Simulation summary

* BN in the cubic F-43m structure with 1.56% of the N atoms replaced by Si (1.3×10²¹ cm⁻³), ordered neutral dopants, r2SCAN lattice parameters of the pristine host, site symmetry 3m, spin-orbit coupling neglected: DFT-r2SCAN (remark: not checked against measurements; another form is close in energy, and other methods may prefer it) change in energy with doping of the lowest level split from the top of the valence band, for majority spin -0.190 eV, spectral weight of the lowest component of the split valence band maximum in the majority-spin channel 82 %, ΔE_VBM (doped − undoped, 2nd-lowest sublevel, maj. spin) 1.607 eV, majority-spin spectral weight of the second-lowest level of the split valence band edge 9 %
* Mg-doped SiGe (F-43m, 6.25% of Ge sites substituted, 1.5×10²¹ cm⁻³), chemically ordered alloy, periodic neutral impurities, r2SCAN lattice of the undoped host, spin-orbit coupling neglected: HSE06 on r2SCAN geometries (remark: not checked against measurements; its carriers are neither clearly free nor bound; the valence band edge is ill-defined) energy of the lowest minority-spin VBM-derived level relative to the undoped VBM -0.644 eV, spectral weight of the lowest VBM-derived level (minority spin) 34 %, doping-induced shift of the second-lowest level of the split valence band edge (minority spin) 0.745 eV, minority-spin spectral weight of the second-lowest level of the split valence band edge 62 %